Relaxed structures from a DFT study of the ligand transfer Cl* + CF3COOH → CF3COO* + HCl, which hands CF3COO to a top Hf atom (originally bonded to 4 O and 3 Cl) on chlorinated monoclinic HfO2(-111), with 9.2 Cl per nm²

They can include metastable forms and reference structures, such as a clean host or a free molecule. Learned potentials proposed many of the starting structures, and made any amorphous part.

A slab (C2Cl24F3HHf36O62), relaxed in r2SCAN+rVV10 with the first 42 atoms held:
128
Lattice="11.8704 0 0 -4.9449 11.0328 0 0 0 30" pbc="T T F"
Cl 4.511 2.11 6
Cl -1.092 5.788 6.001
Cl 5.171 9.465 6
Cl -0.351 2.509 6.469
Cl 5.913 6.187 6.468
Cl 0.31 9.863 6.469
Cl 7.944 3.608 6.684
Cl 2.34 7.286 6.684
Cl -3.265 10.963 6.684
Cl 7.888 0.628 6.99
Cl 2.283 4.305 6.99
Cl -3.322 7.982 6.99
O 10.39 0.469 8.192
Hf 9.594 2.335 8.177
O 4.785 4.146 8.191
Hf 3.989 6.012 8.177
O -0.821 7.824 8.192
Hf -1.616 9.69 8.177
Hf 3.752 2.41 8.281
Hf -1.853 6.087 8.281
Hf 4.413 9.765 8.281
O 4.139 0.48 8.472
O -1.466 4.158 8.473
O 4.799 7.835 8.473
Hf 6.124 0.074 8.667
Hf 0.519 3.752 8.666
Hf 6.784 7.429 8.666
O 1.78 2.051 8.759
O 8.045 5.729 8.76
O 2.44 9.406 8.759
Hf 0.452 0.42 8.874
Hf 6.717 4.098 8.874
Hf 1.112 7.775 8.874
O 5.896 2.092 9.122
O 0.29 5.77 9.121
O 6.556 9.447 9.121
O -0.585 2.196 9.509
O 5.681 5.873 9.509
O 0.076 9.551 9.509
O 8.383 2.891 9.671
O 2.777 6.569 9.671
O -2.828 10.246 9.671
O 3.759 2.923 10.388
O -1.845 6.598 10.386
O 4.421 10.276 10.39
O 6.626 0.189 10.747
O 1.017 3.868 10.748
O 7.284 7.546 10.746
O 0.228 0.289 10.985
O 6.495 3.966 10.986
O 0.89 7.645 10.986
Hf 5.436 2.035 11.284
Hf -0.165 5.709 11.283
Hf 6.102 9.385 11.279
O 4.193 0.409 11.447
O 4.853 7.766 11.45
O -1.415 4.086 11.451
Hf -0.274 2.315 11.623
Hf 5.991 5.995 11.627
Hf 0.387 9.67 11.624
Hf 8.527 3.476 11.667
Hf 2.923 7.155 11.669
Hf -2.681 10.836 11.664
O 9.671 1.688 11.833
O 4.068 5.37 11.828
O -1.538 9.047 11.829
Hf 8.423 0.06 11.978
Hf 2.824 3.741 11.982
Hf -2.779 7.415 11.978
O 1.754 1.822 12.294
O 8.018 5.497 12.295
O 2.416 9.175 12.297
O 7.236 1.905 12.516
O 1.635 5.587 12.514
O -3.97 9.267 12.51
O 4.495 2.843 12.883
O -1.109 6.519 12.88
O 5.157 10.192 12.887
O -0.129 2.9 13.645
O 6.136 6.585 13.648
O 0.543 10.264 13.643
O -2.358 10.947 13.746
O 8.845 3.578 13.751
O 3.243 7.268 13.753
O 2.368 3.68 14.147
O -3.232 7.359 14.138
O 3.037 11.031 14.145
Hf 1.551 1.681 14.411
Hf 7.808 5.356 14.412
Hf 2.208 9.028 14.417
O 0.21 0.064 14.49
O 6.473 3.732 14.505
O 0.863 7.414 14.497
Hf 7.73 2.022 14.569
Hf 2.126 5.703 14.575
Hf -3.467 9.38 14.558
O 9.713 1.614 14.834
O 4.113 5.3 14.802
O -1.487 8.98 14.802
Hf 4.501 3.371 14.997
Hf -1.108 7.046 14.988
Hf 5.168 10.717 14.96
O 3.467 1.63 15.117
Hf -1.356 3.443 15.14
O -2.144 5.305 15.104
O 4.121 8.986 15.141
Hf -0.689 10.8 15.137
Hf 4.909 7.116 15.16
Cl 6.655 8.834 16.232
Cl 5.992 1.463 16.269
Cl 0.367 5.142 16.262
Cl 0.318 2.166 16.607
Cl 6.597 5.852 16.597
Cl 0.969 9.518 16.609
Cl 8.587 3.267 16.812
Cl 2.945 6.919 16.784
Cl -2.623 10.613 16.805
Cl 9.397 0 17.313
Cl 3.796 3.672 17.288
Cl -1.848 7.342 17.276
O 5.333 7.738 18.77
H 5.623 10.076 18.876
C 6.138 8.349 19.42
O 6.284 9.66 19.475
F 7.263 6.36 20.011
F -3.492 8.204 20.219
C 7.17 7.647 20.332
F 6.779 7.741 21.611

A slab (C2Cl24F3HHf36O62), relaxed in r2SCAN+rVV10 with the first 42 atoms held:
128
Lattice="11.8704 0 0 -4.9449 11.0328 0 0 0 30" pbc="T T F"
Cl 4.511 2.11 6
Cl -1.092 5.788 6.001
Cl 5.171 9.465 6
Cl -0.351 2.509 6.469
Cl 5.913 6.187 6.468
Cl 0.31 9.863 6.469
Cl 7.944 3.608 6.684
Cl 2.34 7.286 6.684
Cl -3.265 10.963 6.684
Cl 7.888 0.628 6.99
Cl 2.283 4.305 6.99
Cl -3.322 7.982 6.99
O 10.39 0.469 8.192
Hf 9.594 2.335 8.177
O 4.785 4.146 8.191
Hf 3.989 6.012 8.177
O -0.821 7.824 8.192
Hf -1.616 9.69 8.177
Hf 3.752 2.41 8.281
Hf -1.853 6.087 8.281
Hf 4.413 9.765 8.281
O 4.139 0.48 8.472
O -1.466 4.158 8.473
O 4.799 7.835 8.473
Hf 6.124 0.074 8.667
Hf 0.519 3.752 8.666
Hf 6.784 7.429 8.666
O 1.78 2.051 8.759
O 8.045 5.729 8.76
O 2.44 9.406 8.759
Hf 0.452 0.42 8.874
Hf 6.717 4.098 8.874
Hf 1.112 7.775 8.874
O 5.896 2.092 9.122
O 0.29 5.77 9.121
O 6.556 9.447 9.121
O -0.585 2.196 9.509
O 5.681 5.873 9.509
O 0.076 9.551 9.509
O 8.383 2.891 9.671
O 2.777 6.569 9.671
O -2.828 10.246 9.671
O 3.767 2.921 10.386
O -1.845 6.608 10.371
O 4.419 10.272 10.392
O 6.633 0.187 10.748
O 1.015 3.865 10.739
O 7.276 7.551 10.752
O 0.228 0.294 10.981
O 6.49 3.964 10.991
O 0.891 7.65 10.985
Hf 5.452 2.03 11.279
Hf -0.17 5.708 11.27
Hf 6.102 9.39 11.279
O 4.202 0.413 11.438
O -1.421 4.085 11.438
O 4.855 7.763 11.459
Hf -0.28 2.314 11.619
Hf 0.395 9.668 11.633
Hf 8.523 3.474 11.662
Hf 5.978 6.008 11.661
Hf 2.923 7.163 11.679
Hf -2.673 10.849 11.651
O 9.668 1.687 11.822
O -1.532 9.053 11.834
O 4.065 5.364 11.86
Hf 8.431 0.05 11.99
Hf 2.815 3.738 11.959
Hf -2.78 7.424 11.957
O 1.758 1.83 12.279
O 8.004 5.51 12.277
O 2.424 9.167 12.312
O 7.24 1.894 12.523
O 1.628 5.589 12.48
O -3.959 9.284 12.488
O 4.503 2.838 12.888
O -1.129 6.497 12.859
O 5.158 10.186 12.886
O -0.111 2.918 13.631
O 0.55 10.277 13.641
O 8.84 3.58 13.742
O 6.087 6.556 13.736
O -2.334 10.983 13.734
O 3.258 7.245 13.772
O 2.403 3.7 14.115
O -3.222 7.372 14.11
O 3.041 11.008 14.166
Hf 1.548 1.694 14.402
Hf 7.805 5.367 14.382
O 0.823 7.433 14.413
Hf 2.217 9.01 14.437
O 0.225 0.08 14.465
O 6.474 3.732 14.499
Hf 2.105 5.717 14.527
Hf -3.45 9.402 14.519
Hf 7.742 2.006 14.57
O 9.728 1.602 14.772
O -1.482 8.995 14.804
Hf 4.504 3.379 14.948
O 4.076 5.308 15.008
Hf -1.124 7.053 14.956
Hf 5.182 10.706 14.984
Hf -1.369 3.443 15.117
O -2.167 5.309 15.116
Hf -0.688 10.825 15.13
O 3.449 1.666 15.165
O 4.148 8.953 15.167
Hf 4.908 7.1 15.364
Cl 0.342 5.085 16.182
Cl 6.761 8.85 16.206
Cl 5.982 1.505 16.26
Cl 0.312 2.146 16.592
Cl 6.812 5.798 16.613
Cl 0.952 9.584 16.604
Cl 2.591 6.995 16.686
Cl 8.647 3.177 16.83
Cl -2.589 10.625 16.81
Cl -1.708 7.343 17.29
Cl 4.505 11.002 17.291
Cl 3.851 3.651 17.39
O 4.982 7.541 17.693
H 4.374 5.276 18.455
C 4.849 7.116 18.829
O 4.551 5.92 19.208
F 5.952 8.994 19.728
C 4.998 8.111 20.001
F 3.836 8.758 20.146
F 5.29 7.493 21.14

A slab (C2Cl23F3Hf36O62), relaxed in r2SCAN+rVV10 with the first 42 atoms held:
126
Lattice="11.8704 0 0 -4.9449 11.0328 0 0 0 30" pbc="T T F"
Cl 4.511 2.11 6
Cl -1.092 5.788 6.001
Cl 5.171 9.465 6
Cl -0.351 2.509 6.469
Cl 5.913 6.187 6.468
Cl 0.31 9.863 6.469
Cl 7.944 3.608 6.684
Cl 2.34 7.286 6.684
Cl -3.265 10.963 6.684
Cl 7.888 0.628 6.99
Cl 2.283 4.305 6.99
Cl -3.322 7.982 6.99
O 10.39 0.469 8.192
Hf 9.594 2.335 8.177
O 4.785 4.146 8.191
Hf 3.989 6.012 8.177
O -0.821 7.824 8.192
Hf -1.616 9.69 8.177
Hf 3.752 2.41 8.281
Hf -1.853 6.087 8.281
Hf 4.413 9.765 8.281
O 4.139 0.48 8.472
O -1.466 4.158 8.473
O 4.799 7.835 8.473
Hf 6.124 0.074 8.667
Hf 0.519 3.752 8.666
Hf 6.784 7.429 8.666
O 1.78 2.051 8.759
O 8.045 5.729 8.76
O 2.44 9.406 8.759
Hf 0.452 0.42 8.874
Hf 6.717 4.098 8.874
Hf 1.112 7.775 8.874
O 5.896 2.092 9.122
O 0.29 5.77 9.121
O 6.556 9.447 9.121
O -0.585 2.196 9.509
O 5.681 5.873 9.509
O 0.076 9.551 9.509
O 8.383 2.891 9.671
O 2.777 6.569 9.671
O -2.828 10.246 9.671
O 3.764 2.92 10.388
O -1.849 6.602 10.387
O 4.421 10.277 10.388
O 6.628 0.192 10.75
O 1.016 3.864 10.744
O 7.287 7.544 10.749
O 0.23 0.29 10.985
O 6.497 3.97 10.987
O 0.887 7.645 10.985
Hf 5.444 2.029 11.283
Hf -0.167 5.707 11.279
Hf 6.102 9.387 11.28
O 4.194 0.409 11.443
O -1.419 4.086 11.442
O 4.855 7.765 11.441
Hf -0.277 2.316 11.623
Hf 5.989 5.997 11.63
Hf 0.391 9.668 11.629
Hf 8.525 3.483 11.671
Hf 2.926 7.161 11.665
Hf -2.678 10.836 11.662
O 9.666 1.696 11.828
O 4.07 5.366 11.839
O -1.536 9.044 11.835
Hf 8.431 0.058 11.983
Hf 2.825 3.735 11.974
Hf -2.779 7.41 11.983
O 1.751 1.824 12.292
O 8.003 5.506 12.32
O 2.42 9.174 12.295
O 7.238 1.916 12.521
O 1.635 5.585 12.489
O -3.964 9.266 12.511
O 4.504 2.831 12.89
O -1.129 6.485 12.882
O 5.161 10.195 12.879
O -0.128 2.916 13.641
O 0.542 10.269 13.638
O 6.117 6.594 13.661
O 3.257 7.26 13.742
O -2.354 10.966 13.747
O 8.84 3.608 13.762
O 2.383 3.682 14.133
O -3.234 7.362 14.164
O 3.038 11.02 14.15
Hf 1.541 1.69 14.411
Hf 7.794 5.376 14.441
O 0.846 7.422 14.445
Hf 2.219 9.02 14.421
O 0.214 0.055 14.503
Hf 2.117 5.711 14.534
Hf 7.736 2.016 14.569
O 6.471 3.761 14.555
Hf -3.465 9.391 14.553
O 9.724 1.611 14.764
O -1.488 8.984 14.792
O 4.102 5.303 14.856
Hf 4.495 3.369 14.993
Hf -1.104 7.05 14.994
Hf 5.168 10.72 14.984
Hf -1.375 3.448 15.134
O 4.154 8.964 15.123
Hf -0.692 10.811 15.131
O 3.432 1.646 15.176
O -2.184 5.322 15.203
Hf 4.92 7.099 15.192
Cl 5.972 1.464 16.234
Cl 0.383 5.076 16.194
O 6.56 5.994 16.225
Cl 6.704 8.803 16.265
Cl 0.289 2.134 16.604
Cl 1.011 9.576 16.584
Cl 2.788 6.971 16.7
Cl 8.571 3.125 16.79
Cl -2.605 10.586 16.816
Cl 3.997 3.754 17.339
Cl -1.414 7.46 17.334
Cl 4.495 10.986 17.29
C 7.088 6.044 17.464
O 8.197 5.713 17.742
F 5.095 7.211 18.107
C 6.187 6.58 18.597
F 6.866 7.458 19.325
F 5.78 5.591 19.381

A slab (C2Cl24F3HHf36O62), relaxed in r2SCAN+rVV10 with the first 42 atoms held:
128
Lattice="11.8704 0 0 -4.9449 11.0328 0 0 0 30" pbc="T T F"
Cl 4.511 2.11 6
Cl -1.092 5.788 6.001
Cl 5.171 9.465 6
Cl -0.351 2.509 6.469
Cl 5.913 6.187 6.468
Cl 0.31 9.863 6.469
Cl 7.944 3.608 6.684
Cl 2.34 7.286 6.684
Cl -3.265 10.963 6.684
Cl 7.888 0.628 6.99
Cl 2.283 4.305 6.99
Cl -3.322 7.982 6.99
O 10.39 0.469 8.192
Hf 9.594 2.335 8.177
O 4.785 4.146 8.191
Hf 3.989 6.012 8.177
O -0.821 7.824 8.192
Hf -1.616 9.69 8.177
Hf 3.752 2.41 8.281
Hf -1.853 6.087 8.281
Hf 4.413 9.765 8.281
O 4.139 0.48 8.472
O -1.466 4.158 8.473
O 4.799 7.835 8.473
Hf 6.124 0.074 8.667
Hf 0.519 3.752 8.666
Hf 6.784 7.429 8.666
O 1.78 2.051 8.759
O 8.045 5.729 8.76
O 2.44 9.406 8.759
Hf 0.452 0.42 8.874
Hf 6.717 4.098 8.874
Hf 1.112 7.775 8.874
O 5.896 2.092 9.122
O 0.29 5.77 9.121
O 6.556 9.447 9.121
O -0.585 2.196 9.509
O 5.681 5.873 9.509
O 0.076 9.551 9.509
O 8.383 2.891 9.671
O 2.777 6.569 9.671
O -2.828 10.246 9.671
O 3.76 2.923 10.387
O -1.846 6.598 10.387
O 4.422 10.276 10.39
O 6.625 0.19 10.747
O 1.018 3.868 10.748
O 7.284 7.546 10.747
O 0.228 0.288 10.986
O 6.495 3.967 10.986
O 0.889 7.645 10.985
Hf 5.437 2.034 11.284
Hf -0.167 5.71 11.282
Hf 6.103 9.384 11.28
O 4.193 0.409 11.448
O -1.415 4.085 11.45
O 4.853 7.765 11.447
Hf -0.273 2.315 11.623
Hf 5.992 5.994 11.626
Hf 0.386 9.67 11.623
Hf 8.527 3.477 11.668
Hf 2.923 7.157 11.667
Hf -2.682 10.835 11.666
O 9.672 1.687 11.833
O 4.068 5.37 11.829
O -1.538 9.047 11.828
Hf 8.423 0.061 11.977
Hf 2.825 3.741 11.98
Hf -2.78 7.416 11.981
O 1.754 1.822 12.293
O 8.017 5.497 12.297
O 2.415 9.176 12.294
O 7.237 1.906 12.516
O 1.636 5.589 12.511
O -3.971 9.266 12.513
O 4.496 2.844 12.883
O -1.109 6.52 12.879
O 5.155 10.187 12.89
O -0.126 2.903 13.643
O 6.137 6.59 13.647
O 0.541 10.264 13.642
O -2.36 10.947 13.748
O 8.846 3.578 13.751
O 3.246 7.272 13.752
O 2.371 3.681 14.144
O -3.232 7.359 14.142
O 3.037 11.031 14.142
Hf 1.55 1.682 14.411
Hf 7.81 5.356 14.416
Hf 2.206 9.03 14.413
O 0.208 0.066 14.488
O 6.473 3.733 14.505
O 0.864 7.417 14.496
Hf 7.732 2.021 14.57
Hf 2.126 5.704 14.566
Hf -3.474 9.38 14.565
O 9.716 1.614 14.833
O 4.113 5.304 14.808
O -1.489 8.981 14.803
Hf 4.501 3.374 14.996
Hf -1.107 7.048 14.989
Hf 5.165 10.713 14.961
O 3.465 1.634 15.118
Hf -1.355 3.443 15.138
O -2.142 5.306 15.104
Hf -0.692 10.802 15.136
Hf 4.916 7.121 15.157
O 4.112 8.986 15.155
Cl 6.649 8.847 16.245
Cl 5.989 1.465 16.266
Cl 0.372 5.137 16.254
Cl 0.315 2.163 16.607
Cl 6.598 5.861 16.597
Cl 0.973 9.521 16.609
Cl 8.584 3.272 16.809
Cl 2.932 6.915 16.781
Cl -2.618 10.616 16.806
Cl 9.376 0.024 17.306
Cl 3.804 3.677 17.293
Cl -1.824 7.344 17.279
H 3.809 9.565 18.738
O 5.309 7.748 18.753
O 3.521 8.94 19.444
C 4.356 7.919 19.465
F 2.784 6.289 20.124
C 3.919 6.885 20.526
F 4.852 5.954 20.679
F 3.691 7.466 21.707

A slab (C2Cl24F3HHf36O62), relaxed in r2SCAN+rVV10 with the first 42 atoms held:
128
Lattice="11.8704 0 0 -4.9449 11.0328 0 0 0 30" pbc="T T F"
Cl 4.511 2.11 6
Cl -1.092 5.788 6.001
Cl 5.171 9.465 6
Cl -0.351 2.509 6.469
Cl 5.913 6.187 6.468
Cl 0.31 9.863 6.469
Cl 7.944 3.608 6.684
Cl 2.34 7.286 6.684
Cl -3.265 10.963 6.684
Cl 7.888 0.628 6.99
Cl 2.283 4.305 6.99
Cl -3.322 7.982 6.99
O 10.39 0.469 8.192
Hf 9.594 2.335 8.177
O 4.785 4.146 8.191
Hf 3.989 6.012 8.177
O -0.821 7.824 8.192
Hf -1.616 9.69 8.177
Hf 3.752 2.41 8.281
Hf -1.853 6.087 8.281
Hf 4.413 9.765 8.281
O 4.139 0.48 8.472
O -1.466 4.158 8.473
O 4.799 7.835 8.473
Hf 6.124 0.074 8.667
Hf 0.519 3.752 8.666
Hf 6.784 7.429 8.666
O 1.78 2.051 8.759
O 8.045 5.729 8.76
O 2.44 9.406 8.759
Hf 0.452 0.42 8.874
Hf 6.717 4.098 8.874
Hf 1.112 7.775 8.874
O 5.896 2.092 9.122
O 0.29 5.77 9.121
O 6.556 9.447 9.121
O -0.585 2.196 9.509
O 5.681 5.873 9.509
O 0.076 9.551 9.509
O 8.383 2.891 9.671
O 2.777 6.569 9.671
O -2.828 10.246 9.671
O 3.762 2.921 10.389
O -1.846 6.601 10.385
O 4.42 10.275 10.389
O 6.626 0.189 10.748
O 1.019 3.867 10.745
O 7.283 7.547 10.749
O 0.229 0.29 10.985
O 6.493 3.965 10.986
O 0.89 7.646 10.985
Hf 5.443 2.03 11.281
Hf -0.169 5.711 11.281
Hf 6.099 9.388 11.284
O 4.194 0.411 11.449
O -1.415 4.087 11.447
O 4.851 7.763 11.449
Hf -0.274 2.315 11.621
Hf 5.989 5.995 11.627
Hf 0.389 9.67 11.625
Hf 8.527 3.476 11.666
Hf 2.923 7.156 11.669
Hf -2.681 10.835 11.665
O 9.672 1.69 11.826
O 4.067 5.366 11.836
O -1.537 9.049 11.829
Hf 8.432 0.058 11.984
Hf 2.819 3.739 11.975
Hf -2.781 7.42 11.977
O 1.756 1.822 12.292
O 8.015 5.5 12.29
O 2.416 9.173 12.3
O 7.24 1.905 12.517
O 1.632 5.587 12.507
O -3.968 9.269 12.513
O 4.497 2.837 12.887
O -1.113 6.517 12.879
O 5.156 10.193 12.885
O -0.117 2.912 13.639
O 0.538 10.265 13.644
O 8.845 3.585 13.747
O 6.127 6.581 13.655
O 3.248 7.258 13.754
O -2.358 10.954 13.751
O 2.38 3.683 14.139
O -3.235 7.358 14.138
O 3.032 11.028 14.15
Hf 1.547 1.681 14.411
Hf 7.815 5.356 14.403
Hf 2.208 9.029 14.417
O 0.211 0.065 14.5
O 6.474 3.732 14.498
O 0.86 7.417 14.488
Hf 7.738 2.017 14.572
Hf 2.123 5.704 14.562
Hf -3.477 9.382 14.566
O 9.723 1.619 14.793
O -1.494 8.981 14.803
O 4.109 5.298 14.853
Hf 4.505 3.368 14.967
Hf -1.109 7.049 14.986
Hf 5.164 10.719 14.997
O 3.454 1.641 15.145
Hf -1.355 3.443 15.131
O -2.145 5.307 15.112
O 4.124 8.977 15.127
Hf -0.696 10.804 15.138
Hf 4.916 7.12 15.173
Cl 0.372 5.132 16.247
Cl 5.983 1.476 16.262
Cl 6.659 8.826 16.251
Cl 0.313 2.162 16.604
Cl 6.629 5.837 16.595
Cl 0.967 9.531 16.605
Cl 8.6 3.244 16.81
Cl 2.896 6.94 16.771
Cl -2.617 10.606 16.812
Cl 3.815 3.671 17.327
Cl -1.803 7.341 17.285
Cl 4.441 11.028 17.279
O 5.215 7.636 18.602
H 4.412 5.357 18.765
C 5.022 6.973 19.586
O 4.584 5.73 19.656
C 5.279 7.516 21.011
F 5.718 8.766 20.958
F 6.195 6.765 21.635
F 4.15 7.487 21.73

A slab (C2Cl24F3HHf36O62), relaxed in r2SCAN+rVV10 with the first 42 atoms held:
128
Lattice="11.8704 0 0 -4.9449 11.0328 0 0 0 30" pbc="T T F"
Cl 4.511 2.11 6
Cl -1.092 5.788 6.001
Cl 5.171 9.465 6
Cl -0.351 2.509 6.469
Cl 5.913 6.187 6.468
Cl 0.31 9.863 6.469
Cl 7.944 3.608 6.684
Cl 2.34 7.286 6.684
Cl -3.265 10.963 6.684
Cl 7.888 0.628 6.99
Cl 2.283 4.305 6.99
Cl -3.322 7.982 6.99
O 10.39 0.469 8.192
Hf 9.594 2.335 8.177
O 4.785 4.146 8.191
Hf 3.989 6.012 8.177
O -0.821 7.824 8.192
Hf -1.616 9.69 8.177
Hf 3.752 2.41 8.281
Hf -1.853 6.087 8.281
Hf 4.413 9.765 8.281
O 4.139 0.48 8.472
O -1.466 4.158 8.473
O 4.799 7.835 8.473
Hf 6.124 0.074 8.667
Hf 0.519 3.752 8.666
Hf 6.784 7.429 8.666
O 1.78 2.051 8.759
O 8.045 5.729 8.76
O 2.44 9.406 8.759
Hf 0.452 0.42 8.874
Hf 6.717 4.098 8.874
Hf 1.112 7.775 8.874
O 5.896 2.092 9.122
O 0.29 5.77 9.121
O 6.556 9.447 9.121
O -0.585 2.196 9.509
O 5.681 5.873 9.509
O 0.076 9.551 9.509
O 8.383 2.891 9.671
O 2.777 6.569 9.671
O -2.828 10.246 9.671
O 3.762 2.921 10.389
O -1.846 6.602 10.385
O 4.42 10.276 10.389
O 6.625 0.189 10.747
O 1.019 3.867 10.745
O 7.283 7.548 10.748
O 0.23 0.29 10.985
O 6.493 3.965 10.986
O 0.89 7.646 10.985
Hf 5.443 2.03 11.282
Hf -0.169 5.711 11.281
Hf 6.099 9.388 11.284
O 4.193 0.41 11.45
O -1.414 4.087 11.448
O 4.852 7.764 11.448
Hf -0.274 2.315 11.622
Hf 5.99 5.994 11.625
Hf 0.389 9.671 11.626
Hf 8.527 3.476 11.666
Hf 2.923 7.157 11.668
Hf -2.681 10.835 11.666
O 9.672 1.691 11.826
O 4.067 5.366 11.836
O -1.537 9.049 11.829
Hf 8.432 0.059 11.985
Hf 2.82 3.738 11.975
Hf -2.781 7.42 11.978
O 1.756 1.822 12.293
O 8.016 5.5 12.29
O 2.416 9.173 12.3
O 7.24 1.904 12.517
O 1.632 5.586 12.507
O -3.969 9.269 12.515
O 4.497 2.837 12.889
O -1.113 6.518 12.878
O 5.158 10.196 12.884
O -0.118 2.91 13.64
O 0.539 10.265 13.644
O 8.845 3.584 13.748
O 6.128 6.581 13.65
O 3.248 7.257 13.751
O -2.359 10.954 13.752
O 2.379 3.683 14.14
O -3.236 7.358 14.139
O 3.032 11.029 14.15
Hf 1.546 1.682 14.412
Hf 7.816 5.356 14.405
Hf 2.209 9.029 14.418
O 0.211 0.064 14.503
O 6.473 3.731 14.497
O 0.859 7.418 14.486
Hf 7.737 2.017 14.572
Hf 2.122 5.706 14.558
Hf -3.478 9.382 14.57
O 9.723 1.619 14.796
O -1.494 8.982 14.802
O 4.106 5.299 14.854
Hf 4.505 3.369 14.971
Hf -1.109 7.05 14.986
Hf 5.164 10.72 14.998
O 3.453 1.643 15.15
Hf -1.355 3.442 15.133
O -2.143 5.306 15.11
O 4.128 8.978 15.119
Hf -0.696 10.805 15.138
Hf 4.92 7.119 15.164
Cl 0.376 5.133 16.248
Cl 5.984 1.475 16.263
Cl 6.655 8.827 16.258
Cl 0.312 2.163 16.606
Cl 6.627 5.841 16.588
Cl 0.962 9.531 16.605
Cl 8.598 3.246 16.81
Cl 2.897 6.956 16.764
Cl -2.618 10.605 16.813
Cl 3.832 3.68 17.336
Cl -1.805 7.341 17.284
Cl 4.43 11.02 17.28
O 5.221 7.567 18.671
H 4.161 5.416 18.849
C 4.615 7.105 19.6
O 4.053 5.913 19.687
F 3.08 8.392 20.826
C 4.338 7.923 20.881
F 5.169 8.954 20.962
F 4.462 7.182 21.984

A slab (C2Cl23F3Hf36O62), relaxed in r2SCAN+rVV10 with the first 42 atoms held:
126
Lattice="11.8704 0 0 -4.9449 11.0328 0 0 0 30" pbc="T T F"
Cl 4.511 2.11 6
Cl -1.092 5.788 6.001
Cl 5.171 9.465 6
Cl -0.351 2.509 6.469
Cl 5.913 6.187 6.468
Cl 0.31 9.863 6.469
Cl 7.944 3.608 6.684
Cl 2.34 7.286 6.684
Cl -3.265 10.963 6.684
Cl 7.888 0.628 6.99
Cl 2.283 4.305 6.99
Cl -3.322 7.982 6.99
O 10.39 0.469 8.192
Hf 9.594 2.335 8.177
O 4.785 4.146 8.191
Hf 3.989 6.012 8.177
O -0.821 7.824 8.192
Hf -1.616 9.69 8.177
Hf 3.752 2.41 8.281
Hf -1.853 6.087 8.281
Hf 4.413 9.765 8.281
O 4.139 0.48 8.472
O -1.466 4.158 8.473
O 4.799 7.835 8.473
Hf 6.124 0.074 8.667
Hf 0.519 3.752 8.666
Hf 6.784 7.429 8.666
O 1.78 2.051 8.759
O 8.045 5.729 8.76
O 2.44 9.406 8.759
Hf 0.452 0.42 8.874
Hf 6.717 4.098 8.874
Hf 1.112 7.775 8.874
O 5.896 2.092 9.122
O 0.29 5.77 9.121
O 6.556 9.447 9.121
O -0.585 2.196 9.509
O 5.681 5.873 9.509
O 0.076 9.551 9.509
O 8.383 2.891 9.671
O 2.777 6.569 9.671
O -2.828 10.246 9.671
O 3.761 2.922 10.387
O -1.845 6.597 10.386
O 4.424 10.277 10.391
O 6.628 0.192 10.745
O 1.017 3.868 10.748
O 7.283 7.547 10.75
O 0.226 0.287 10.986
O 6.494 3.966 10.988
O 0.888 7.645 10.984
Hf 5.441 2.033 11.282
Hf -0.166 5.709 11.282
Hf 6.101 9.384 11.285
O 4.194 0.411 11.441
O 4.852 7.762 11.442
O -1.417 4.086 11.451
Hf -0.274 2.313 11.621
Hf 5.986 6 11.636
Hf 0.386 9.673 11.62
Hf 8.525 3.474 11.668
Hf 2.923 7.156 11.666
Hf -2.68 10.839 11.661
O 9.672 1.685 11.828
O 4.067 5.368 11.831
O -1.536 9.048 11.829
Hf 8.43 0.058 11.98
Hf 2.821 3.74 11.978
Hf -2.777 7.417 11.977
O 1.756 1.82 12.288
O 8.009 5.501 12.298
O 2.413 9.177 12.284
O 7.238 1.9 12.52
O 1.637 5.594 12.51
O -3.965 9.271 12.505
O 4.496 2.839 12.884
O -1.105 6.517 12.88
O 5.142 10.163 12.898
O -0.124 2.897 13.634
O 0.54 10.273 13.639
O 8.839 3.578 13.749
O 6.119 6.601 13.673
O -2.348 10.954 13.745
O 3.254 7.281 13.753
O 2.374 3.68 14.134
O -3.224 7.36 14.131
O 3.038 11.023 14.153
Hf 1.544 1.68 14.41
Hf 7.804 5.36 14.407
Hf 2.211 9.036 14.395
O 0.209 0.06 14.492
O 6.472 3.73 14.504
O 0.872 7.422 14.515
Hf -3.46 9.384 14.548
Hf 7.733 2.017 14.575
Hf 2.128 5.709 14.564
O 9.719 1.606 14.8
O 4.118 5.299 14.797
O -1.476 8.981 14.807
Hf 4.496 3.369 14.978
Hf -1.108 7.041 14.991
Hf 5.157 10.705 14.996
O 3.458 1.635 15.136
Hf -1.36 3.437 15.125
O -2.158 5.302 15.111
Hf -0.689 10.803 15.141
Hf 4.891 7.108 15.206
O 4.08 8.967 15.231
Cl 0.362 5.11 16.195
Cl 6.692 8.818 16.212
Cl 5.972 1.485 16.281
O 2.959 6.799 16.378
Cl 0.317 2.16 16.599
Cl 6.615 5.82 16.607
Cl 1.029 9.528 16.601
Cl 8.6 3.235 16.811
Cl -2.604 10.607 16.813
Cl 9.467 0.01 17.308
Cl 3.736 3.756 17.272
Cl -1.819 7.336 17.276
C 2.589 6.943 17.648
F 4.828 7.743 17.866
O 1.502 6.771 18.109
C 3.72 7.396 18.59
F 3.355 8.453 19.292
F 4.075 6.42 19.414
